Calculated properties

* zinc-blende CdSe (F-43m), Ag substituting for Cd, 1 in 16: PBE substitution energy 1.68 eV
* Zr2HfS2Se2Te2 (C2), Ta-on-Zr substitution (site 1 of 2), 1 in 6: optB88-vdW (remark: doubtful: it includes the strain energy of another functional's geometry) substitution energy 2.21 eV